We ran r²SCAN+rVV10 on TiO2(100) [P4_2/mnm] with a CrO2(100) overlayer and found that its minimum atom–atom distance between film and substrate is 1.92 Å and its interfacial dipole is -0.762 eV.
When Fd-3m LiGa(110) on Im-3m Li(110), fit 2 is calculated with r²SCAN+rVV10, the interface separation energy is 1.37 J m-2, the minimum atom–atom distance between film and substrate is 2.67 Å and the contact potential difference Φ(LiGa) − Φ(Li) is 0.813 eV.